DFT results

Task: estimate the DFT-LDA result for alpha-quartz GeO2 (P3121) (+3% biaxial strain in the (0001) plane, other dimensions held).
Answer: energy relative to the unstrained structure 6.312 meV per atom and avg. in-plane stress (+ = tension) 2.524 GPa

Task: estimate the EAM (force field) result for D022 TaAl3 (I4/mmm) (under +1.5% shear between [100] and [001]).
Answer: energy relative to the unstrained structure 0.395 meV per atom and tangential stress 0.500 GPa

Task: estimate the r²SCAN result for zinc-blende ZnSe (F-43m) (under +3.6% shear between [110] and [001]).
Answer: energy relative to the unstrained structure 3.819 meV per atom and tangential stress 1.512 GPa

Q: What does PET-MAD-S 1.6 (machine-learned potential) give for tetragonal ordered Sn0.125Si0.875 (P-4m2) (+1% isotropic strain within the (001) plane)?
A: The energy relative to the unstrained structure is 1.785 meV per atom and the avg. in-plane stress (+ = tension) is 1.301 GPa.

Q: What does r²SCAN give for trigonal C1 Si1 (P3m1) (+3% strain applied along the [11-20] axis)?
A: The energy relative to the unstrained structure is 13.62 meV per atom and the uniaxial stress σ (positive in tension) is 13.79 GPa.

Q: What does r²SCAN give for trigonal Al1 B2 N3 (P3m1) (-0.5% strain applied along the [11-20] axis)?
A: The energy relative to the unstrained structure is 0.338 meV per atom and the uniaxial stress σ (positive in tension) is -2.570 GPa.

Task: estimate the MACE-MPA-0 (machine-learned potential) result for rhombohedral As1 Cl6 K2 Tl1 (R3) (-0.8% isotropic strain within the (11-20) plane).
Answer: energy relative to the unstrained structure 0.235 meV per atom and avg. in-plane stress (+ = tension) -0.146 GPa

Task: estimate the rVV10 result for monoclinic Ga1 S1 Se1 Tl1 (C2/m) (under uniaxial strain of +3% in the [100] direction, other dimensions fixed).
Answer: energy relative to the unstrained structure 4.956 meV per atom and uniaxial stress σ (positive in tension) 1.972 GPa

Q: What does r²SCAN give for Si3Ge2Sn (P3m1) (-2.4% uniaxial strain along [0001])?
A: The energy relative to the unstrained structure is 6.816 meV per atom and the uniaxial stress σ (positive in tension) is -3.878 GPa.

Task: estimate the PET-OMat-S (machine-learned potential) result for Ga2SiS (I-42d) (+2% uniaxial strain along [100]).
Answer: energy relative to the unstrained structure 1.874 meV per atom and uniaxial stress σ (positive in tension) 1.365 GPa

Task: estimate the rigid-ion Morse (force field) result for Mg2SiO4 (P-3m1) (+3.6% uniaxial strain along [11-20], other dimensions held).
Answer: energy relative to the unstrained structure 5.866 meV per atom and uniaxial stress σ (positive in tension) 4.511 GPa

Q: What does r²SCAN give for monoclinic ordered Mg0.2Zn0.8Se0.6Te0.4 (Cm) (+2% equibiaxial strain in (001), other strain components zero)?
A: The energy relative to the unstrained structure is 7.692 meV per atom and the avg. in-plane stress (+ = tension) is 2.288 GPa.

Q: What does PBEsol+D3(BJ) give for CsSnF2Br (Cm) (+1.5% uniaxial strain along [010])?
A: The energy relative to the unstrained structure is 0.336 meV per atom and the uniaxial stress σ (positive in tension) is 0.435 GPa.

Task: estimate the r²SCAN result for Zr2N2O (I4/mmm) (+1.6% biaxial strain in the (001) plane).
Answer: energy relative to the unstrained structure 5.575 meV per atom and avg. in-plane stress (+ = tension) 3.236 GPa

Task: estimate the GGA-PBEsol result for trigonal F6 Li1 Rb1 Zn1 (P312) (+0.75% strain applied along the [0001] axis).
Answer: energy relative to the unstrained structure 0.065 meV per atom and uniaxial stress σ (positive in tension) 0.208 GPa

Q: What does GGA-PBEsol give for tetragonal As2 Cd1 (I4_122) (-4.5% equibiaxial strain in (110), other strain components zero)?
A: The energy relative to the unstrained structure is 44.96 meV per atom and the avg. in-plane stress (+ = tension) is -7.072 GPa.

Task: estimate the PET-OMat-S (machine-learned potential) result for Nb2CrMn (Fm-3m) (+2% uniaxial strain along [001], other dimensions held).
Answer: energy relative to the unstrained structure 5.950 meV per atom and uniaxial stress σ (positive in tension) 6.340 GPa

Task: estimate the r²SCAN result for rhombohedral Al3 As6 Ga4 P1 (R3m) (+3% strain applied along the [0001] axis).
Answer: energy relative to the unstrained structure 8.817 meV per atom and uniaxial stress σ (positive in tension) 4.166 GPa

Task: estimate the GGA-PBEsol result for orthorhombic Cu2ZnSiS4 (-1.5% isotropic strain within the (001) plane).
Answer: energy relative to the unstrained structure 4.350 meV per atom and avg. in-plane stress (+ = tension) -2.679 GPa

Q: What does r²SCAN+D3(BJ) give for cubic Hf1 K2 O6 Te1 (Fm-3m) (-2.4% strain applied along the [001] axis)?
A: The energy relative to the unstrained structure is 9.455 meV per atom and the uniaxial stress σ (positive in tension) is -10.29 GPa.

Q: What does PET-OMat-S (machine-learned potential) give for orthorhombic As1 Ca2 Mg1 P1 (Cmc2_1) (+2.4% isotropic strain within the (010) plane)?
A: The energy relative to the unstrained structure is 7.918 meV per atom and the avg. in-plane stress (+ = tension) is 2.066 GPa.

Q: What does SCAN+rVV10 give for Mg2Cd2HgSeTe4 (Cm) (-2% biaxial strain in the (010) plane)?
A: The energy relative to the unstrained structure is 6.110 meV per atom and the avg. in-plane stress (+ = tension) is -1.397 GPa.

Task: estimate the DFT-LDA result for In2Ga2STe3 (P3m1) (+3% biaxial strain in the (0001) plane).
Answer: energy relative to the unstrained structure 12.16 meV per atom and avg. in-plane stress (+ = tension) 2.148 GPa

Q: What does MACE-MPA-0 (machine-learned potential) give for Al5AsSb4 (R3m) (+1.5% shear strain between [0001] and [11-20])?
A: The energy relative to the unstrained structure is 0.458 meV per atom and the tangential stress is 0.342 GPa.

Task: estimate the r²SCAN result for tetragonal Hg1 Pb1 Se2 (P-4m2) (+3% equibiaxial strain in (110), other strain components zero).
Answer: energy relative to the unstrained structure 15.78 meV per atom and avg. in-plane stress (+ = tension) 2.263 GPa

Q: What does rigid-ion Morse (force field) give for Ca4ZnO5 (I4) (+1.8% shear strain between [001] and [110])?
A: The energy relative to the unstrained structure is 0.656 meV per atom and the tangential stress is 0.910 GPa.

Q: What does MACE-MPA-0+D3(BJ) (machine-learned potential) give for rhombohedral In1 S2 Sc1 (R-3m) (-1.5% isotropic strain within the (0001) plane)?
A: The energy relative to the unstrained structure is 3.494 meV per atom and the avg. in-plane stress (+ = tension) is -1.811 GPa.

Q: What does PET-MAD-S 1.6 (machine-learned potential) give for Ca3AlGa2Si2NbO14 (C2) (-0.5% uniaxial strain along [100])?
A: The energy relative to the unstrained structure is 0.111 meV per atom and the uniaxial stress σ (positive in tension) is -0.575 GPa.

Q: What does rev-vdW-DF2 give for antiperovskite Ca3SnO (+1.5% equibiaxial strain in (111), other strain components zero)?
A: The energy relative to the unstrained structure is 4.541 meV per atom and the avg. in-plane stress (+ = tension) is 2.083 GPa.

Q: What does PET-OMAD-S (machine-learned potential) give for rhombohedral Ir4 Ni1 Si2 (R-3m) (+4.5% isotropic strain within the (0001) plane)?
A: The energy relative to the unstrained structure is 69.95 meV per atom and the avg. in-plane stress (+ = tension) is 17.44 GPa.

Task: estimate the GGA-PBEsol result for tetragonal In3 Ru1 (P4_2/mnm) (-1% isotropic strain within the (110) plane).
Answer: energy relative to the unstrained structure 2.510 meV per atom and avg. in-plane stress (+ = tension) -1.848 GPa

Q: What does PET-MAD-S 1.6 (machine-learned potential) give for Ge4Sn2S4TeSe (Cm) (-1.5% biaxial strain in the (001) plane, other dimensions held) (remark: doubtful: it relaxed to a cell whose proportions differ from the given one's by over 8%)?
A: The energy relative to the unstrained structure is 3.041 meV per atom and the avg. in-plane stress (+ = tension) is -1.317 GPa.